First-principles data

Calculations on a substrate-free layer, 0.71 nm thick, parallel to the (111) plane of Ag (Fm-3m) (thickness: 3 atomic layers, adsorbate: H (ordered, top side only), coverage: 6.9 atoms/nm²) with r2SCAN (remark: the adsorbed layer is unstable against desorbing as molecules) yield a Fermi-level DOS normalized per conductor atom of 0.228 states/(eV atom).

With LDA on PBEsol geometries, we obtain for silver atoms randomly occupying aluminum lattice sites in CuAl2 (I4/mcm) (11.9 defects per 100 lattice sites, i.e. 18% of the Al sublattice) a g(EF), electronic density of states per atom at the Fermi level of 0.34 states/(eV atom).